Simulation summary

1. Mn2FeTe3 (R32): WC magnetic moment per atom 1.6 μB/atom